Calculated properties

crystal, system, method, result
non-polar Pbcn phase of HfO2 with 6.25% of the cations replaced by Y and 6.25% by Ta, "clamped to the polar phase's (001) plane at -2% biaxial strain, in its own lowest orientation, one quasi-random Hf28Y2Ta2O64 cell", r2SCAN+rVV10, effective coordination number of Y 5.8; mean bond length of Y 2.216 Å; effective coordination number of Hf 5.8; mean bond length of Hf 2.074 Å; effective coordination number of Ta 5.6; mean bond length of Ta 1.982 Å
polar o-HfO2 co-doped on the cation sublattice with Y (6.25%) and Nb (6.25%), "clamped to the polar phase's (001) plane at 0% biaxial strain, in its own lowest orientation, one quasi-random Hf28Y2Nb2O64 cell", r2SCAN+rVV10, effective coordination number of Y 6.8; mean bond length of Y 2.257 Å; effective coordination number of Hf 6.8; mean bond length of Hf 2.132 Å; effective coordination number of Nb 6.5; mean bond length of Nb 2.045 Å
Y-doped antipolar orthorhombic Pbca HfO2 with 6.25% Y on the cation sites and 1.56% charge-compensating O vacancies on the O sites, "clamped to the polar phase's (001) plane at 0% biaxial strain, in its own lowest orientation, one quasi-random Hf30Y2O63 cell", r2SCAN+rVV10, effective coordination number of Y 6.9; mean bond length of Y 2.286 Å; effective coordination number of Hf 6.7; mean bond length of Hf 2.129 Å; effective coordination number of O 3.4; mean bond length of O 2.134 Å
tetragonal P42/nmc Hf0.25Zr0.75O2 with Y substituting 6.25% of the cation sites and charge-compensating vacancies on 1.56% of the O sites, "stress-free, one quasi-random Zr23Hf7Y2O63 cell", r2SCAN+rVV10, effective coordination number of Y 7.7; mean bond length of Y 2.313 Å; effective coordination number of Zr 6.8; mean bond length of Zr 2.159 Å; effective coordination number of Hf 6.6; mean bond length of Hf 2.140 Å